DFT results

Calculations on CdHg4SeSTe3 (Pm) with MS-PBEl (remark: doubtful: it includes the strain energy of another functional's geometry) yield a ΔH_mix relative to CdHg4Se2Te3 (R3m) and CdHg4S2Te3 (R3m) of -0.126 meV per atom.